First-principles data

YbHfO$_{3}$ (Pnma, orthorhombic) was studied in r²SCAN, where its volume per atom equals 12.7 Å3/atom.
CsNH$_{2}$ (P2$_{1}$/m, monoclinic) was studied in r2SCAN+D3, where its ρ equals 3.58 g/cm^3 and its formation energy with respect to competing phases equals -76 meV per atom. When CsNH2 (P4/nmm) is measured, the density is 3.7 g/cm³.
Within r²SCAN, Zr$_{2}$I$_{3}$Cl (Cm, monoclinic) (remark: or more) is found to have a largest principal value of the conduction-band effective mass tensor of 50 m0.
K$_{2}$TiCl$_{6}$ (I4/m, tetragonal) was studied in r²SCAN, where its net magnetic moment μ equals 0.00 μB per atom.
YBi$_{2}$O$_{4}$Cl (P4/mmm, tetragonal) was studied in r2SCAN+rVV10, where its highest Bi-209 NQR transition frequency equals 45.01 MHz.
Within r²SCAN, Cs2VSbO6 (P21/m) is found to have a volume per atom of 19.3 Å3/atom.
AlAsO4 (P3121) was studied in r²SCAN, where its optical dielectric constant equals 2.57, its minimum optical phonon frequency at q = 0 equals 49 1/cm and its maximum zone-center phonon frequency with LO-TO splitting equals 1042 1/cm.
Within r2SCAN+rVV10, Cs$_{2}$SrCl$_{4}$ (I$\bar{4}$2d, tetragonal) is found to have a lowest optic-mode frequency ω$_{opt}$,min of -47 1/cm and a highest phonon frequency of 217 1/cm.
rhombohedral KNbO$_{3}$ (R3m, rhombohedral) was studied in HSE06, on the structure from r2SCAN, of the electrons alone, at long wavelengths, where its HSE06 refractive index equals 2.127 and its birefringence Δn calculated with HSE06 equals 0.093. Measurements on KNbO3 (Amm2) find a refractive index of 2.3 and a size of the birefringence of 0.1478 (single crystal).
Within r²SCAN, Mg$_{6}$Ta$_{2}$SiC (P3m1, trigonal) is found to have a formation energy per atom of -0.14 eV/atom.
Within GGA-PBEsol, Ni$_{2}$Ga$_{3}$ (P$\bar{3}$m1, trigonal) is found to have an average linear CTE at 300 K from full quasi-harmonic PBEsol calculations of 14.0 ppm/K, a proportion of the expansion from γ > 0 modes offset by γ < 0 modes at 300 K in PBEsol of 0.0 % and a bulk modulus at 0 K times the square of the mean linear thermal expansion coefficient at 300 K (PBEsol) of 23.4 J/(m³ K²).
Within r²SCAN, PdBi (P6$_{3}$/mmc, hexagonal) is found to have an electron-phonon resistivity at 300 K of 11.2 μΩ cm.